DFT (r2SCAN) run on diamond-cubic Ge (Fd-3m), In on Ge's site next to Si on Ge's site, at the measured lattice, charge -1, atom: In with 1 Si at 2.52 Å and 3 Ge at 2.56 Å, part of the defect finished: net Bader charge on In in the ground state = 0.35 e
DFT (r2SCAN) run on an extra In atom in hydrogenated amorphous silicon carbonitride (SiCN:H) with 21% H, charge +1, mean over cells (remark: the glass is a bond-switching model; the guest binds to a flaw of the glass in some cells) finished: Q_Bader(In) at the initial minimum of the migration path = 0.76 e, total magnetization at the starting point of the migration path = 0.0 μ_B, NN distance of In (initial state, IS, of the migration path) = 2.63 angstrom, network deformation energy of the glass in the initial configuration of the diffusion hop = -1.29 eV
DFT (r2SCAN) run on CuAu-type InGaAs2, Cd on the Ga site (Cd_Ga), In and Ga in alternate (001) planes (the real alloy is mostly random), charge -1, atom: In with 4 As at 2.59 to 2.64 Å, 4.2 Å from the defect finished: net Bader charge on In in the ground state = 0.70 e, shift in the QTAIM atomic charge of In from its value in the defect-free crystal = -0.01 e
DFT (r2SCAN) run on zinc-blende InP (F-43m), C on P's site next to S on P's site, charge 0 finished: Bader charge of one In atom 1.4 Å from the defect center = 0.94 e, average net Bader charge of 2 indium atoms at a distance of 3.0 Å from the defect centre = 0.90 e, average net Bader charge of 2 indium atoms at a distance of 3.4 Å from the defect centre = 0.88 e, average net Bader charge of 4 phosphorus atoms at a distance of 3.5 Å from the defect centre = -0.83 e, Bader charge of one In atom 4.1 Å from the defect center = 0.89 e, Bader charge of one In atom 4.5 Å from the defect center = 0.89 e
DFT (r2SCAN) run on Cu (Fm-3m), cleavage through a sheet of In on Cu sites in the (111) plane, 18.09 In per nm² or 1 per primitive cell of the plane, neutral cell, cut between atomic planes 2.06 Å apart, with In on the relaxed surface after cleaving finished: q_Bader(In) = 0.09 e, nearest-neighbour In-In distance = 2.527 angstrom, In height above the topmost host atom = 2.48 angstrom
r2SCAN on r2SCAN+rVV10 geometries run on fluorinated monoclinic HfO2(-111), with 18.3 F per nm², In atom (bonded to 2 C, and to F of the surface) of intact adsorbed InMe3, coverage 0.76 per nm² (remark: the surface is metastable, as it has a lower form; partly dissociated, with a bond stretched by over 18%; at best metastable, as a reacted form is lower; a bond of the surface opens) finished: net Bader charge of the indium atom in the ground state = 1.31 e, final-state Bader charge of In, including the core-hole charge = 1.68 e, change in adsorbate Bader electron population from the ground state to the core-hole state (overestimates electron transfer) = 0.17
DFT (r2SCAN) run on trigonal W2C (P-31m), In diffusion via vacancies, substituting for W, as a complex with a vacant W site finished: Q_B(In, TS) from Bader charge analysis = 0.80 e, magnetic moment of In at the transition state = 0.01 μ_B, relaxation volume ΔV_rel at the transition state = 3.6 Å^3, minimum In-C distance at the transition state = 2.17 angstrom, minimum In-W distance at the transition state = 2.74 angstrom
DFT (r2SCAN) run on zinc-blende CdTe (F-43m), In on Cd's site next to P on Te's site, charge 0, atom: In with 1 P at 2.51 Å and 3 Te at 2.87 Å, part of the defect finished: net Bader charge on In in the ground state = 0.86 e
DFT (r2SCAN) run on additional indium atom in the amorphous Ta3N5 matrix, net charge +3, mean of the cells (remark: a learned potential made the glass) finished: Q_Bader(In) at the initial minimum of the migration path = 1.69 e, total magnetization at the starting point of the migration path = 0.0 μ_B, NN distance of In (initial state, IS, of the migration path) = 2.16 angstrom, network deformation energy of the glass in the initial configuration of the diffusion hop = 2.16 eV
r2SCAN+rVV10 run on In adatom on free-standing single-layer 1H-MoS2 under 6% biaxial tensile strain, with one S vacancy in the top face and one in the bottom face as close as possible, at its adsorption site finished: net atomic charge of In from Bader analysis = 0.26 e, atomic moment of indium by Hirshfeld analysis = 0.14 μ_B, net magnetic moment (spin) = 1 μ_B, shortest In-Mo distance = 2.70 angstrom
r2SCAN on r2SCAN+rVV10 geometries run on α-cristobalite SiO2(101) with 4.9 single silanols per nm², In atom (in CH2In; bonded to C, and to 2 O of the surface) of the adsorbed product of the step O-InMe2* → O-In(CH2)* + CH4 (earlier: InMe3 binds at O-H and loses Me as CH4), coverage 0.61 per nm² (remark: the product may have lower forms) finished: net Bader charge of the indium atom in the ground state = 1.23 e, final-state Bader charge of In, including the core-hole charge = 1.67 e, change in adsorbate Bader electron population from the ground state to the core-hole state (overestimates electron transfer) = 0.25
DFT (r2SCAN) run on cubic ZnSe, pair made of In on the Zn site and a vacant Se site (In_Zn–Va_Se), charge +1, atom: In with 3 Se at 2.83 to 2.84 Å and 3 Zn at 3.55 to 3.62 Å, part of the defect finished: net Bader charge on In in the ground state = 0.54 e